DFT results

DFT (r2SCAN) predicts that MnFe6Ge6 [Immm] has a mean Bader basin volume (Mn) of 12.4 Å³, a mean Bader basin volume (Fe) of 11.3 Å³ and a mean Bader basin volume (Ge) of 16.1 Å³.
DFT (r2SCAN) gives K5Cd3F12 [P-62m] a mean Bader basin volume (K) of 18.5 Å³, a mean Bader basin volume (Cd) of 14.4 Å³ and a mean Bader basin volume (F) of 16.0 Å³.